crystal	space group	functional	remark	formation enthalpy [eV atom⁻¹]
Lu₃NbO₇	Cmcm	SCAN+rVV10	doubtful: the cell isn't fully relaxed	-3.66
MgP₄	P2₁/c	PET-MAD-S 1.6 (machine-learned potential)	-	-0.38
CaMgAg	I4mm	DFT (LDA)	-	-0.23
CuGeNS	P63mc	DFT-PBEsol	-	0.67